DFT (PBEsol) gives BaMgF₄ (space group #63) an average electron effective mass of 0.49 m₀.